ordered Mg0.5Zn0.5Se (P-4m2), +2.25% shear strain between [100] and [001] by GW (G0W0 from HSE06) → calculated band gap 3.5 eV
HfZr2PbO8 (I-42m), at 2.5 GPa by DFT-PBEsol → volume 11 Å³ per atom